Computed values

[SevenNet-l3i5 (machine-learned potential)] CdZn5OTe5 (P3m1): lowest ω_opt(Γ) (< 0 if imaginary) = -175.5 cm-1
[PBE+D3(BJ)] zincblende AlP (F-43m), under biaxial strain of -0.8% in the (001) plane: lowest ω_opt(Γ) (< 0 if imaginary) = 450.3 cm-1
[PBEsol] GaSe, two-dimensional (2D) nanosheet, both in-plane lattice constants changed by +0.75%: lowest ω_opt(Γ) (< 0 if imaginary) = 50.29 cm-1
[PBE+D3(BJ)] HfTe2 (P-3m1): lowest ω_opt(Γ) (< 0 if imaginary) = 104.5 cm-1
[MACE-MPA-0 (machine-learned potential)] Ba2IrO4 (I4/mmm), +3% uniaxial strain along [100], other dimensions held: lowest ω_opt(Γ) (< 0 if imaginary) = 63.28 cm-1
[r2SCAN] TiNb2TaC4 (P2/m): lowest ω_opt(Γ) (< 0 if imaginary) = 119.7 cm-1
[MACE-MPA-0 (machine-learned potential)] InScNiO4 (I4mm): lowest ω_opt(Γ) (< 0 if imaginary) = -205.8 cm-1
[LDA] BiSbTe3, two-dimensional (2D) nanosheet: lowest ω_opt(Γ) (< 0 if imaginary) = 43.77 cm-1
[SevenNet-l3i5 (machine-learned potential)] NaCuNb2O6 (R3): lowest ω_opt(Γ) (< 0 if imaginary) = 63.18 cm-1
[PET-OMat-S (machine-learned potential)] rock-salt TiN (Fm-3m), +2% uniaxial strain along [001]: lowest ω_opt(Γ) (< 0 if imaginary) = 435.5 cm-1
[PET-OMat-S (machine-learned potential)] VSi5C6 (P3m1): lowest ω_opt(Γ) (< 0 if imaginary) = 100.9 cm-1
[PBEsol] tetragonal ZrO2, under biaxial strain of +1.2% in the (001) plane: lowest ω_opt(Γ) (< 0 if imaginary) = 86.49 cm-1
[LDA] Na3Cl2I (P-6m2): lowest ω_opt(Γ) (< 0 if imaginary) = 59.42 cm-1, average high-frequency dielectric constant = 3.051
[PBE+D3(BJ)] K2SrH2Cl2 (P4/mmm), under 4 GPa: lowest ω_opt(Γ) (< 0 if imaginary) = -430.0 cm-1
[PBEsol+D3(BJ)-ATM+SOC] ordered GaSe0.5S0.5, two-dimensional (2D) nanosheet: lowest ω_opt(Γ) (< 0 if imaginary) = 60.56 cm-1
[PET-OMat-S (machine-learned potential)] Al3V3N8 (P-6): lowest ω_opt(Γ) (< 0 if imaginary) = 82.58 cm-1